First-principles data

[HSE06 ΔSCF on r2SCAN+rVV10 geometries] clean monoclinic HfO₂(1̄11) slab, surface Hf atom (bonded to 6 O, and to N of the adsorbate; 0.8 Å below the adsorbate-free surface's top heavy atom; one of 2 alike) beside intact adsorbed Ta(NMe2)5, coverage 0.76 × 10¹⁴ cm⁻² (remark: its lab check passed, but had no case like this; partly dissociated, with a bond stretched by over 18%; its calibration, in a metal, may not carry over; less sure for a transition metal in a compound): core-level Hf 4f7/2 binding energy (from the vacuum level of the adsorbate-free surface, calibrated to one measured line) = 21.44 eV